[r²SCAN+rVV10] Ra₃B₂Se₆ (R-3c): ΔEf = -1.35 eV per atom
[GGA-PBEsol] BaHg₂Tl₂ (P4/nmm): ΔEf = -0.34 eV per atom
[r²SCAN+rVV10] BiAlCl6 (P21/c): ΔEf = -1.53 eV per atom
[r²SCAN+U] NiCo₃O₆ (R3): ΔEf = -1.09 eV per atom
[GGA-PBEsol] RbNa₃Mg₄F₁₂ (Cmcm): ΔEf = -3.22 eV per atom
[r²SCAN+rVV10] Nb₄O₉I₂ (Imm2): ΔEf = -2.52 eV per atom
[r²SCAN] CaIn6Ge2 (P4/mmm), no spin: ΔEf = -0.11 eV per atom
[r²SCAN+rVV10] Cs₂Cu₃Se₃ (Cm): ΔEf = -0.65 eV per atom